Calculated properties

According to DFT (r2SCAN), LaMn2N2 in I4/mmm has an atomic volume of 13 Å3/atom. According to DFT (r2SCAN), LiVN2 in I-42d has a calculated electronic band gap of 1.6 eV. According to DFT (r2SCAN), sodium aluminium hydride in I4_1/a, tetragonal has a B0 of 21 GPa. At the DFT (PBE) level, CaBa2Br6 in Fm-3m, cubic shows an atomic volume of 34 Å3/atom. At the hybrid DFT (HSE06) level, CsInI2 in R-3m shows a calculated electronic band gap of 3.1 eV. According to DFT (r2SCAN), Th4Y2O11 in Cm, monoclinic has a ΔEf of -4.0 eV/atom. According to HSEsol, Cs2AgIBr2 in Pnma has a ΔEf of -1.4 eV/atom. At the DFT (r2SCAN) level, protactinium mononitride in P6_3/mmc, hexagonal shows an atomic volume of 15 Å3/atom.